First-principles data

According to HISS+SOC, Sc4GaAs5 (space group Imm2) has a conduction-band effective mass of 1.09 m_e.